compound; symmetry; system; functional; remark; lowest optical phonon frequency at Γ (imaginary shown as negative) [cm⁻¹]
NbAsS; Immm; on the lattice of NbPS; GGA-PBEsol; -; 74.56
orthorhombic Sb2Se3; Pnma; -3% biaxial strain in the (010) plane, other dimensions held; SevenNet-0+D3(BJ) (machine-learned potential); -; 22.50
monoclinic Na2YInO4; P2/m; -; SevenNet-l3i5 (machine-learned potential); -; 105.1
hexagonal germanium diselenide; P6_3mc; -4.5% (0001) biaxial strain, out-of-plane dimension fixed; rVV10; doubtful: it relaxed to a cell whose proportions differ from the given one's by over 8%; 32.88